Mg6HfS8 (2 1 0) (space group Fm-3m), terminated by Mg2S2 (out of Mg2HfS4) over Mg4S4 and, on the other side, terminated by HfS2 (out of Mg2HfS4) over Mg4S4
functional: r2SCAN
surface energy averaged over both terminations: 0.79 J/m²
occupied surface-state energy relative to the VBM: 0.59 eV
mean direction-averaged surface stress (tensile positive): 0.5 N/m